Computed values

With r²SCAN, we obtain for COSc2 in P6_3mc a calculated smallest direct gap of 1.65 eV.